{"compound": "otherwise H-terminated Si(001)-2×1", "system": "band of the symmetric Si-H stretch of SiH3 bonded to Si (one mode per cell) at the reacting site after the step Si2H6(g) → SiH3* + SiH3* (at neighbouring atoms of two dimers in one row (bare Si and bare Ge)), 2.4 nm² cell", "method": "PBEsol", "remark": "not checked against measurements; the product may have lower forms", "IR intensity per cell with the field normal to the surface [km/mol]": 12}
{"compound": "amorphous SiO2 with 4.1 OH per nm²", "system": "band of the bend of OH bonded to Si (mixed with the Si-O stretch of OH bonded to Si; motion of the slab's own bonds; the 3rd highest in wavenumber of 3 such; one mode per cell) at the reacting site before the step O-H* + Si(nPr)(OMe)3 → O-Si(nPr)(OMe)2* + MeOH, 1.5 nm² cell", "method": "r2SCAN+rVV10", "remark": "not checked against measurements; one small patch, and a learned potential made the glass; less sure, as it couples to atoms that were held", "IR intensity per cell with the field normal to the surface [km/mol]": 21}